Calculated properties

Q: What does HSE06 on r2SCAN+rVV10 geometries give for a BP/WSSe bilayer with BP on top and WSSe ordered S-W-Se from the bottom, in AbA Ca stacking (sites lettered from the bottom, anions in capitals, strained to a common lattice) (remark: not checked against measurements)?
A: The calculated band gap is 1.2 eV.

Q: What does HSE06 on r2SCAN+rVV10 geometries give for t-Hf0.5Zr0.5O2 (space group P42/nmc) with 1.56% of the anion sites occupied by S (stress-free, one quasi-random Hf16Zr16O63S cell) (remark: not checked against measurements)?
A: The calculated band gap (counting any defect levels) is 5.0 eV.

Task: estimate the HSE06 on r2SCAN+rVV10 geometries result for wz-AlN:Mg,Ti with 8.33% Mg and 8.33% Ti as percentages of all cation sites ((0001) film at +2% biaxial strain, one quasi-random Al40Mg4Ti4N48 cell, uniform polarization reversal through the layered hexagonal structure).
Answer: calculated band gap (at the transition state) 2.2 eV

Task: estimate the HSE06 on r2SCAN+rVV10 geometries result for a SrTiO3-based perovskite alloy with 6 Ba on the Sr sublattice and 6 Zr on the Ti sublattice per 8 formula units (one quasi-random cell, stress-free, space group Cm) (remark: not checked against measurements).
Answer: calculated band gap 4.3 eV

Q: What does HSE06 on r2SCAN+rVV10 geometries give for polar Pca2₁ HfO2 containing Ca on 6.25% of cation sites together with compensating O-site vacancies on 3.12% of O sites ((111) film at 0% biaxial strain, one quasi-random Hf30Ca2O62 cell, uniform polarization reversal with oxygen crossing the cation planes, through Pbcm)?
A: The calculated band gap (at the transition state) is 4.9 eV.

Task: estimate the HSE06 on r2SCAN+rVV10 geometries result for wz-GaN:Li,Ti with 2.08% Li and 4.17% Ti as percentages of all cation sites (stress-free, one quasi-random Ga45Ti2LiN48 cell) (remark: this method missed its lab check).
Answer: calculated band gap (counting any defect levels) 2.9 eV

Q: What does PBEsol give for ZB AlN containing 16.7% gallium and 16.7% lanthanum (cation basis) (stress-free, one quasi-random Al32Ga8La8N48 cell) (remark: the same calculation in HSE06 missed its lab check)?
A: The calculated band gap (counting any defect levels) is 2.0 eV.

Q: What does PBEsol give for the zinc-blende phase of AlN in which titanium substitutes for 8.33% of the cations and carbon for 8.33% of the anions (stress-free, one quasi-random Al44Ti4C4N44 cell) (remark: the same calculation in HSE06 missed its lab check)?
A: The calculated band gap (counting any defect levels) is 2.2 eV.